crystal & space group & system & functional & remark & result \\
\hline
tetragonal ordered Ge$_{0.25}$Si$_{0.75}$ & P$\bar{4}$m2, no. 115 & - & GW (G0W0 from PBE) & - & theoretical VBM–CBM gap 0.9 eV \\
HfZr & P-6m2 & +3% biaxial strain in the (0001) plane & DFT (PBEsol) & without LO-TO splitting & highest phonon wavenumber at q = 0 (without LO–TO splitting) 145 cm-1 \\